DFT results

CH3(ads) → CH2(ads) + H(ads) on Mo(321) (CH3 precoverage 7.2 nm⁻²) (1.11 nm² cell) was studied in RPBE//rev-vdW-DF2 (remark: not checked against measurements; the search may have missed a lower arrangement of the layer), where its ΔrE for separately adsorbed species equals -0.46 eV.

Within r²SCAN + Landauer transport, Zn at the Σ13 (431)[-111] symmetric tilt grain boundary in fcc Cu (substituting for Cu, 1.02 solute atoms per nm²) (remark: this method missed its lab check on pure metals' clean boundaries; may not be converged) is found to have a change in specific resistance relative to the clean grain boundary of -0.008 fΩ m², a resistance-area product of 0.133 fΩ m², a mean electron reflection probability of 13.4 % and an area-normalized Landauer conductance of 1.002 ×10¹⁵ S/m².

One impact of a neutral 35 eV Ar atom on amorphous Al2O3 bearing F, in a rearranged configuration (incident along the normal, aimed at a point 0.1 Å from the highest atom, which is F, on a line that passes 0.07 Å from F 1.3 Å above the top and 0.98 Å from Al at the top, slab at 0 K, at the moment of the greatest force on the projectile) was studied in r²SCAN+rVV10 on r²SCAN geometries (remark: not checked against measurements; one trajectory, not a mean; a learned potential made the glass), where its potential energy U, with U = 0 for the slab at rest and the projectile infinitely far away equals 13.79 eV.

The etch step (*Ge)GeF3 → *GeF + GeF2(g) (GeF2 leaving; once the site has reacted with 2 HF) on slab of Ge(110) whose top-layer atoms are each capped with one H (1.36 nm² cell) was studied in HSE06-D3(BJ)//r²SCAN+rVV10 (remark: r2SCAN+rVV10 missed its lab check on barriers), where its E_act equals 0.82 eV.

chlorine incorporated in place of oxygen in an amorphous oxide of In, Ga and Zn in the atomic ratio 2:1:1 (at an O site originally bonded to Zn at 1.99 Å, Zn at 2.02 Å, In at 2.15 Å, In at 2.17 Å) was studied in HSE06 (relaxed in HSE06) (remark: a learned potential made the glass; not checked against measurements; one site in one model), where its Fermi level, counted upwards from the conduction band minimum, at which the ion takes two electrons and parts into a neutral O vacancy and a distant ion (charge +1) equals 0.17 eV.

Lanthanum-site hafnium next to lanthanum-site hafnium in A-La2O3 (in its lowest form at each charge) was studied in HSE06 hybrid DFT (remark: depends on the cell's size; its two charges lie on unlike sites or axes; it may have changed its form; not checked against measurements), where its (0/-2) charge transition level above the VBM at -1.5% hydrostatic volume change equals 5.128 eV and its defect level E(0/-2) − Ev in the most stable orientation, uniaxially stressed along [100] to +1% strain equals 5.087 eV.

Within PBEsol on HSE06 geometries, carbon-site boron next to silicon-site scandium in 4H-SiC (4H polytype, charge -1, spin 1/2, on the hexagonal site of C and the quasi-cubic site of Si, about Cs symmetry, nucleus: Si with 3 C at 1.88 to 1.89 Å and 1 B at 1.90 Å, 1.9 Å from the atom with the most spin, mean of 2 alike) (remark: the isotropic part lacks core polarization) is found to have an A_iso(²⁹Si) of 21.4 MHz and a b(²⁹Si) (A∥ = a + 2b) of 0.42 MHz.

A C atom (in a molecule with no bond to the surface; bonded to O and 3 C; C-O 1.43 Å, C-C 1.52 to 1.53 Å; one of 3 alike) of intact adsorbed Hf(OtBu)4 on β-Si3N4(0001) surface with 6.0 NH2 and 6.0 NH groups per nm² (coverage 0.67 per nm²) was studied in r²SCAN ΔSCF on r²SCAN+rVV10 geometries (remark: not checked against measurements), where its core-level C 1s binding-energy shift (relative to C bonded to O and 3 C in gaseous Hf(OtBu)4) equals -0.67 eV, its initial-state part of the C 1s shift (relative to C bonded to O and 3 C in gaseous Hf(OtBu)4) equals 0.10 eV and its final-state (screening) part of the C 1s shift (relative to C bonded to O and 3 C in gaseous Hf(OtBu)4) equals -0.77 eV.